DFT results

Calculations on Zr2Si3 (116) in I-4m2 with DFT (r2SCAN) yield a surface energy of 1.68 J/m2.

With phonons alone in r2SCAN, at 300 K, we obtain for Ni2Be2P in P3m1 a mean free path of electrons at 300 K in r2SCAN of 15.7 nm.

With DFT (r2SCAN), we obtain for TiV5C6 in C2/m a bulk modulus of 311 GPa.

With AMSET without the carriers' screening of phonons (r2SCAN's bands fitted to HSE06's, with spin-orbit coupling), we obtain for Cu2ZnSiTe3S in Cm a share of polar phonons in the pure crystal's scattering of holes at 600 K of 93 %, a ratio of the best axis's peak power factor with holes at 600 K by AMSET to the worst axis's at that doping of 1.9, a peak power factor with holes at 600 K by AMSET along the best axis of 31.4 μW/(cm K²), a conductivity with 10¹⁹ holes per cm³ at 600 K by AMSET of 80 S/cm and a mobility with 10¹⁹ holes per cm³ at 600 K by AMSET of 50 cm²/(V s).

With DFT (r2SCAN), we obtain for InSBr (20-1) in P21/c a surface energy of 0.13 J/m2.

Calculations on Ca3SnS4 in Pm-3m with DFT (r2SCAN) yield a formation energy of -1.95 eV/atom.

Calculations on CaPtO3 in Cmcm (temperature: 300) with Boltzmann equation in PET-MAD, on a structure that the potential relaxed and DFT didn't yield a mean lattice thermal conductivity at 300 K by the Boltzmann equation in a learned potential of 28.71 W/(m K), a mean lattice thermal conductivity with one isotope of each element at 300 K by the Boltzmann equation in a learned potential of 29.16 W/(m K), a mean width of the phonons, as a share of their frequency, at 300 K by the Boltzmann equation in a learned potential of 0.70 %, a share of the lattice thermal conductivity that is tunnelling between modes at 300 K by the Boltzmann equation in a learned potential of 0.58 %, a share of the heat-carrying phonons' scattering that is by four-phonon collisions at 300 K by the Boltzmann equation in a learned potential of 4.8 % and a free path beyond which half of the heat is carried at 300 K by the Boltzmann equation in a learned potential of 50.1 nm.

With DFT (r2SCAN), we obtain for SrCaAlVO6 in F-43m a bulk modulus of 194 GPa.

Calculations on Zn3Si2O7 in P21 (temperature: 300) with Boltzmann equation in r2SCAN yield a mean lattice thermal conductivity in r2SCAN at 300 K of 7.9 W/(m K), a lattice thermal conductivity in its worst direction at 300 K by the Boltzmann equation in r2SCAN of 5.65 W/(m K), a ratio of the best direction's lattice thermal conductivity to the worst's at 300 K by the Boltzmann equation in r2SCAN of 1.67, a mean width of the phonons, as a share of their frequency, at 300 K by the Boltzmann equation in r2SCAN of 1.40 % and a share of the lattice thermal conductivity that is tunnelling between modes at 300 K by the Boltzmann equation in r2SCAN of 4.00 %.

Calculations on CdTe2 in Pnnm (temperature: 600, bands: hse06, carriers: holes, doping: 19) with strained cells' stresses (r2SCAN+rVV10) yield a longitudinal modulus, as AMSET was given it of 61 GPa.

Calculations on SrGe2 in I41/amd (spin-orbit: if heavy) with r2SCAN with the coupling to phonons yield a Sommerfeld coefficient γ in r2SCAN, with any correction for spin-orbit coupling of 5.40 mJ/(mol K²).

Calculations on Bi12TiO20 in I23 with G0W0 with spin-orbit coupling yield a computed band gap of 3.52 eV. Measurements on it find an optical gap of 2.9 eV (sillenite, approximate absorption edge).